First-principles data

## polar Pca2_1 Hf0.5Zr0.5O2(001) slab between the Ti faces of two TiN(111) electrodes shorted together, 8 cation planes thick, ordered alloy, rock-salt TiN strained to fit the film, abrupt single-domain model, polarization counted from cubic fluorite, with Pt in place of the metal of the electrode's first plane at its top interface, polarized away from the top interface, at the interface that the polarization points away from
r2SCAN+rVV10 results
remark: not checked against measurements; an electrode reconstructed; the film became distorted at an interface; the film reconstructed here
areal density of Zr(film)–Pt(electrode) contacts: 10.1 per nm²
closest Zr(film)···Pt(electrode) contact: 2.75 Å
average Zr–Pt contact length (Zr in the film, Pt in the electrode): 3.42 Å